GaP, neutral antisite gallium on the phosphorus sublattice (Ga_P), 32-atom cell, Ga-rich
functional: SevenNet-l3i5+D3(BJ) (machine-learned potential)
formation energy: 0.65 eV

C15 HfFe2 (Fd-3m, no. 227), neutral hafnium-site vacancy (V_Hf), 24-atom cell, Fe-rich
functional: PBEsol
remark: doubtful: it includes the strain energy of another functional's geometry
formation energy: 2.91 eV

κ-Hf9W4S, neutral interstitial sulfur (S_i), 28-atom cell, from the pure elements
functional: PBEsol
formation energy: -2.78 eV

cubic TaRuSb (F-43m, no. 216), neutral interstitial tantalum (Ta_i), 24-atom cell, from the pure elements
functional: PBE
formation energy: 2.80 eV

trigonal VMoN2 (P-3m1, no. 164), neutral hydrogen interstitial (H_i), 36-atom cell, from the pure elements
functional: PBEsol
formation energy: 1.89 eV

trigonal ordered Ba0.5Sr0.5In2As2 (P-3m1, no. 164), neutral arsenic-site vacancy (V_As) (site 2 of 2), 30-atom cell, from the pure elements
functional: PET-OMat-S (machine-learned potential)
formation energy: 2.09 eV

Mg3ICl5 (P31m), neutral Cu interstitial, 27-atom cell, from the pure elements
functional: rev-vdW-DF2
formation energy: 3.49 eV

SnCSi (P3m1), neutral C vacancy (next to 1 Si), 24-atom cell, from the pure elements
functional: PBEsol
formation energy: 0.27 eV

Al5P3As2 (R3m), neutral Al-on-As antisite (site 2 of 2), 30-atom cell, from the pure elements
functional: MACE-MPA-0 (machine-learned potential)
formation energy: 2.69 eV

monoclinic ordered Mg0.25Zn0.75O (Cm, no. 8), neutral zinc-site vacancy (V_Zn) (site 3 of 3), under -2.4% of biaxial strain in the (11-20) plane, 32-atom cell, from the pure elements
functional: r2SCAN
remark: doubtful: it includes the strain energy of another functional's geometry
formation energy: 6.14 eV

rhombohedral Li2O (R-3m, no. 166), neutral lithium-site vacancy (V_Li), under +1.6% of biaxial strain in the (111) plane, 24-atom cell, O-rich
functional: PBE
remark: doubtful: it includes the strain energy of another functional's geometry
formation energy: 0.80 eV

orthorhombic ordered In0.5Ga0.5P0.5Sb0.5 (P2221, no. 17), neutral phosphorus-site vacancy (V_P), 32-atom cell, from the pure elements
functional: PBE
remark: doubtful
formation energy: 1.90 eV

K2GeAs2 (Ibam), neutral As vacancy, 30-atom cell, from the pure elements
functional: revPBE+D3(BJ)
remark: doubtful: it includes the strain energy of another functional's geometry
formation energy: 1.50 eV

HfZrC2 (R-3m), neutral Zr-on-Hf antisite, 28-atom cell, from the pure elements
functional: LDA
remark: doubtful: it includes the strain energy of another functional's geometry
formation energy: 0.13 eV

Tl2WCl6 (Fm-3m), neutral H interstitial, 36-atom cell, from the pure elements
functional: PBE
formation energy: 3.04 eV

GeSSe, neutral sulfur-site vacancy (V_S) in a sheet, 36-atom cell, from the pure elements
functional: SCAN
remark: doubtful: it includes the strain energy of another functional's geometry
formation energy: 0.65 eV

B6P5N (Cm), neutral P vacancy (site 3 of 3), 36-atom cell, from the pure elements
functional: MACE-MPA-0 (machine-learned potential)
formation energy: 3.22 eV

delafossite CuRhO2 (R-3m), neutral Rh interstitial, 28-atom cell, from the pure elements
functional: SevenNet-0+D3(BJ) (machine-learned potential)
formation energy: 2.22 eV

epsilon-FeSi-type NiSi, neutral nickel-site vacancy (V_Ni), 32-atom cell, Ni-rich
functional: rSCAN
remark: doubtful: it includes the strain energy of another functional's geometry
formation energy: 1.06 eV

monoclinic BaGa4Se7 (Pc, no. 7), neutral lithium interstitial (Li_i), 24-atom cell, from the pure elements
functional: PBE
remark: doubtful: it includes the strain energy of another functional's geometry
formation energy: -0.61 eV

C49 ZrSi2, neutral boron interstitial (B_i), 30-atom cell, Si-rich
functional: PBE
formation energy: 2.49 eV

rhombohedral ordered Hf1.5Zr0.5Mo0.5W0.5N3 (R3, no. 146), neutral hafnium-site vacancy (V_Hf) (site 2 of 3), 48-atom cell, from the pure elements
functional: r2SCAN
remark: doubtful: the cell's symmetry or starting geometry may have kept it from a lower structure
formation energy: 1.37 eV

Bi3SbS6, neutral bismuth-site vacancy (V_Bi) (site 3 of 3) in a sheet, 30-atom cell, from the pure elements
functional: AM05
remark: doubtful
formation energy: 2.88 eV

Cs2SiAs2 (Ibam), neutral Li interstitial, 30-atom cell, from the pure elements
functional: MACE-MPA-0+D3(BJ) (machine-learned potential)
formation energy: 0.40 eV